Calculated properties

| Formula | Symmetry | Case | Functional | Remark | Result |
|---|---|---|---|---|---|
| Cu3Au-type TiIr3 | - | Hf on the Ti site (Hf(Ti)), 1 in 8 | HSE12s | - | density of states N(E) averaged over approximately EF ± 0.4 eV 0.522 states/eV per atom |
| La2Ir2Pt4Zn | C2/m, monoclinic | - | MGGAC | - | density of states N(E) averaged over approximately EF ± 0.4 eV 0.675 states/eV per atom |
| B19 TiAu | Pmma, orthorhombic | (100)-oriented surface, 13.8 Å film | hybrid DFT (HSE06) | doubtful: it includes the strain energy of another functional's geometry | surface formation energy 1.60 J/m² |
| In5Se6 | C2/m, monoclinic | Cl on the Se site (Cl(Se)) (site 2 of 2), 5.56% Cl | DFT (PBEsol) | - | density of states N(E) averaged over approximately EF ± 0.4 eV 0.244 states/eV per atom |
| HfZr2Cu | P4/mmm | (110) surface, 6.7 Å film | HISS | doubtful: it includes the strain energy of another functional's geometry | surface formation energy 1.83 J/m² |
| CaScInO4 | Cmc2_1, orthorhombic | - | DFT (PBEsol) | - | directionally averaged hole effective mass (harmonic mean) 4.083 mₑ; mixing energy relative to CaSc2O4 and CaIn2O4 in the Cmcm structure 18.13 meV atom⁻¹ |
| InAl2NAs2 | - | thin film exposing the (11-20) face, about 8 Å thick (on the ordered crystal's own axes), with Sb for the outermost As | hybrid DFT (HSE06) | - | CBM depth below vacuum 3.88 eV |
| ScRuGa | P-62m, hexagonal | neutral Ga vacancy (V(Ga)) (next to 3 Ru and 6 Sc), 27-atom cell | rMS-RPBEl | - | density of states N(E) averaged over approximately EF ± 0.4 eV 0.527 states/eV per atom |
| ScRuCoP2 | I-4m2, tetragonal | (100)-oriented surface, 3.8 Å film | hybrid DFT (HSE06) | - | electron work function 4.24 eV |
| ordered W0.5Mo0.5Ge | P-6m2, hexagonal | (11-20)-oriented surface, 6.3 Å film | DFT (PBEsol) | - | surface formation energy 2.38 J/m² |
| LaPd6Bi | P4/mmm | neutral Pd interstitial, 32-atom cell | optB88-vdW | - | density of states N(E) averaged over approximately EF ± 0.4 eV 0.407 states/eV per atom |
| CaPdCuZn | R3m, rhombohedral | La on the Ca site (La(Ca)), 1 in 8 | SOGGA | doubtful: it includes the strain energy of another functional's geometry | substitution energy -0.41 eV |
| ZrTi2Pd5 | Imm2, orthorhombic | - | DFT (r2SCAN) | - | E_f -0.67 eV atom⁻¹ |
| In5Ga3Te2Se6 | P1 | Bi substituting for Se (site 3 of 6), 1 in 12 | optB88-vdW | doubtful: it includes the strain energy of another functional's geometry | substitution energy 1.84 eV |
| TiCo2Al2 | I4/mmm, tetragonal | Nb on the Ti site (Nb(Ti)), 1 in 5 | DFT (PBEsol) | - | net spin magnetic moment per cell 13.08 Bohr magnetons; largest on-site spin moment 1.340 Bohr magnetons |
| ordered Cd0.5Zn0.5In2O4 | R3m, rhombohedral | neutral Cd-on-Zn antisite defect (Cd(Zn)), 56-atom cell | DFT (r2SCAN) | - | theoretical largest energy gap near the Fermi level 0.936 eV; theoretical energy gap between occupied and unoccupied states 0.936 eV |
| KRb3CdP2 | R3m, rhombohedral | - | PET-OMat-S (machine-learned potential) | - | VRH shear modulus G 6.00 GPa; Hill-averaged Young's modulus 15.75 GPa; highest zone-center phonon frequency of the computed cell 323.4 1/cm; mixing energy relative to Rb4CdP2 and K4CdP2 in the R-3m structure 5.548 meV atom⁻¹; ν_VRH 0.314; longitudinal wave velocity of the polycrystalline aggregate 2.830 km s⁻¹ |
| RuPdAs | F-43m | (110) surface, 8.1 Å film | GAM | doubtful: it includes the strain energy of another functional's geometry | surface formation energy 0.94 J/m² |
| BaCo2Ga5 | Immm, orthorhombic | (010)-oriented surface, 13.7 Å film | hybrid DFT (HSE06) | - | electron work function 3.60 eV |
| ordered In0.4Al0.6P0.8As0.2 | Imm2, orthorhombic | - | hybrid DFT (HSE06) | - | E_f -0.55 eV atom⁻¹ |
| ordered Ta0.125Nb0.875As0.125P0.875 | P2, monoclinic | neutral Nb vacancy (V(Nb)) (site 1 of 5), 32-atom cell, from the pure elements | r2SCAN+SOC | doubtful: it includes the strain energy of another functional's geometry | E_form 4.74 eV |
| CaLa2Cu3 | P4/mmm, tetragonal | - | OFR2 | doubtful: it includes the strain energy of another functional's geometry | E_f -0.08 eV atom⁻¹ |
| phosphorus(V) sulfide | C2/c, monoclinic | Cl on the S site (Cl(S)) (site 2 of 3), 1 in 40 | r2SCAN+rVV10 | - | net spin magnetic moment per cell 1 Bohr magnetons; largest on-site spin moment 0.177 Bohr magnetons |
| Mg2YAs2 | P-3m1, trigonal | (10-11)-oriented surface, 13.1 Å film | HSEsol | doubtful: it includes the strain energy of another functional's geometry | surface formation energy 0.70 J/m² |
| TaRhNiZn | I-4m2 | (100) surface, 7.7 Å film | WC | - | density of states N(E) averaged over approximately EF ± 0.2 eV 0.651 states/eV per atom |
| ordered Sn0.25Ge0.25Si0.5O2 | P-4, tetragonal | neutral Sn vacancy (V(Sn)), 48-atom cell, from the pure elements | PET-OMat-S (machine-learned potential) | - | E_form 9.12 eV |
| ordered Sn0.3125Ge0.5625Si0.125 | Cm, monoclinic | neutral Sn-on-Ge antisite defect (Sn(Ge)) (site 7 of 9), 48-atom cell | HSE03 | - | density of states N(E) averaged over approximately EF ± 0.4 eV 0.060 states/eV per atom |
| AgCoCl3 | Cmc21 | sheet, 1 layer | r2SCAN+rVV10 | not the ground state | magnetization M 0.60 μB/atom |
| Nb3NiSe6 | P6_322, hexagonal | Ga on the Ni site (Ga(Ni)), 1 in 4 | DFT (r2SCAN) | not the ground state | lattice constant a 6.046 Å; c 13.19 Å; mean dopant–neighbour distance over the 6 closest atoms 2.912 Å; relative change in mean atomic volume 4.840 % |
| Fe2Pt3Al | Cmmm, orthorhombic | (010)-oriented surface, 11.7 Å film | HISS | - | density of states N(E) averaged over approximately EF ± 0.2 eV 0.252 states/eV per atom; spin polarization near the Fermi level -26.35 %; largest on-site spin moment 3.535 Bohr magnetons |
| Co2Al5 | P63/mmc | Ru substituting for Al (next to 6 Al and 6 Co), 1 in 20 | MACE-MPA-0 (machine-learned potential) | - | substitution energy 0.45 eV |
| HfAg | P4/nmm | (001) surface, 13.1 Å film | GAM | - | surface formation energy 3.30 J/m² |